Calculated properties

| crystal | symmetry | system | theory | result |
|---|---|---|---|---|
| Cd3SeTe2 | P3m1, trigonal | - | bond-order (force field) | volume 32 Å³ per atom |
| hexagonal diplatinum silicide | - | +3.6% uniaxial strain along [0001], other dimensions held | r2SCAN | calculated band gap 0.0 eV |